Simulation summary

MnAu6Zn8 (R-3, rhombohedral)
functional: r²SCAN
modulus of the gold nuclear quadrupole coupling e²Qq/h: 103 MHz
highest Au NQR frequency: 52.6 MHz

Ti2OsPtSb2 (I-42d, tetragonal)
functional: r²SCAN
modulus of the osmium nuclear quadrupole coupling e²Qq/h: 28.3 MHz
highest Os NQR frequency: 14.1 MHz